Simulation summary

At the binary-encounter-Bethe (BEB) theory on G0W0 levels//ωB97X-D3(BJ) level, gaseous BeO (name: beryllium monoxide) (remark: not checked against measurements) shows an electron energy at the peak of the ionization cross section of 71 eV.
At the binary-encounter-Bethe (BEB) theory on G0W0 levels//ωB97X-D3(BJ) level, gaseous SiH(NMe2)3 (name: tris(dimethylamino)silane (3DMAS)) (remark: not checked against measurements) shows an electron energy at the peak of the ionization cross section of 72 eV.